Simulation summary

With DFT-r2SCAN, we obtain for monoclinic Mg-Ag-Al compound MgAgAl3 (space group P21/m) a 4d-projected local density of states at the Fermi level per eV per silver atom of 0.041 and a 3p-projected local density of states at the Fermi level per eV per aluminum atom of 0.26.
With DFT-r2SCAN, we obtain for tetragonal Ni12ZnSb3 (nickel zinc antimonide) (space group P4/mmm) an average Ni Bader charge of -0.11 e, an average Zn Bader charge of 0.31 e and an average Sb Bader charge of 0.34 e.